Simulation summary

formula, system, functional, remark, "lower limit of the log₁₀ uptake-rate ratio, Cu(111) to fluorinated Si₃N₄, at 150 °C", "lower limit of the log₁₀ uptake-rate ratio, Cu(111) to fluorinated Si₃N₄, at 250 °C", "lower limit of the log₁₀ uptake-rate ratio, Cu(111) to fluorinated Si₃N₄, at 350 °C", upper limit of log₁₀ of R(Cu(111))/R(F-passivated Si₃N₄) at T = 150 °C, upper limit of log₁₀ of R(Cu(111))/R(F-passivated Si₃N₄) at T = 250 °C, upper limit of log₁₀ of R(Cu(111))/R(F-passivated Si₃N₄) at T = 350 °C
bare Cu(111) versus amorphous Si3N4 with 4.3 F and 4.3 NH per nm², "initial uptake of methoxo(methyl)bis(methylcyclopentadienyl)hafnium with no inhibitor, precursor at 10 Pa", transition-state theory on optB88-vdW//r2SCAN+rVV10 (no better than guessing on published processes), "r2SCAN+rVV10 missed its lab check on sticking probabilities; first steps on ideal surfaces, not a film's selectivity; one patch of a glass that a learned potential made; the limits are for a further step that takes 1 s or no time; the slab has a lower form; this approach missed its lab check on selectivity; uptake on Cu(111) may be too high", -2.4, -1.9, -1.5, 5.8, 4.8, 4.1